Crystal; Space group; Functional; Net magnetic moment [μB per atom]
LiCaCuSi₂; I4̄m2; r2SCAN; 0.0
RbI₂O₅F; Pc; r2SCAN+rVV10; 0.0
NiIrZn₂; Fm3̄m; r2SCAN; 0.0
BaZrN₂; R3̄m; r2SCAN; 0.0
Ca₄TiN₄; P1̄; r2SCAN; 0.0
GeAsSe; C2/m; r2SCAN+rVV10; 0.0
KTaF6; P42/mcm; r2SCAN; 0.0
LuPt₂CdSb₂; P4̄m2; r2SCAN; 0.0
potassium borohydride; F4̄3m; PBEsol; 0.0
La2BeO4; P21/c; r2SCAN; 0.0
Th2ZnSi3; P-6m2; r2SCAN; 0.0
CsLuZnSe₃; Cmcm; HSE06; 0.0
WFeGe; F4̄3m; r2SCAN; 0.0
NaInSi₂O₆ clinopyroxene; -; HSE06; 0.0
ZrTi₂O₆; P3̄1m; r2SCAN+rVV10; 0.0
BaPtGa₃; I4mm; r2SCAN+rVV10; 0.0